Computed values

Li-Mg-Pb compound Li2MgPb in #194, biaxial ε∥ = +2.4%, (10-10) plane by DFT (PBEsol) → strain energy per atom 4.254 meV atom⁻¹, average in-plane stress (tensile positive) 1.332 GPa
strontium ruthenium niobium oxide Sr2RuNbO6 in #123, under uniaxial strain of +2% in the [110] direction, other dimensions fixed by MACE-MPA-0 (machine-learned potential) → strain energy per atom 3.995 meV atom⁻¹, uniaxial stress σ (positive in tension) 4.722 GPa
Zn2SSe in #156, +1.5% strain applied along the [11-20] axis by Stillinger-Weber (force field) → strain energy per atom 1.263 meV atom⁻¹, uniaxial stress σ (positive in tension) 1.282 GPa
zinc-blende ZnS in F-43m, +3% biaxial strain in the (001) plane by PBE+D3 → strain energy per atom 9.717 meV atom⁻¹, average in-plane stress (tensile positive) 2.482 GPa
zincblende ZnTe, biaxial ε∥ = +2%, (111) plane by PET-OMat-S+D3(BJ) (machine-learned potential) → strain energy per atom 6.291 meV atom⁻¹, average in-plane stress (tensile positive) 1.815 GPa
W2Mo2Se7Te in P3m1, +3% biaxial strain in the (0001) plane by SevenNet-0+D3(BJ) (machine-learned potential) → strain energy per atom 23.26 meV atom⁻¹, average in-plane stress (tensile positive) 5.775 GPa
rubidium sodium bismuth chloride Rb2NaBiCl6 in #123, +2% biaxial strain parallel to (001), zero out-of-plane strain by DFT (PBE) → strain energy per atom 4.196 meV atom⁻¹, average in-plane stress (tensile positive) 1.050 GPa
In5Ga3Se6S2 in #156, under uniaxial strain of +1.6% in the [0001] direction, other dimensions fixed by PET-MAD-S 1.6+D3(BJ) (machine-learned potential) → strain energy per atom 0.799 meV atom⁻¹, uniaxial stress σ (positive in tension) 0.580 GPa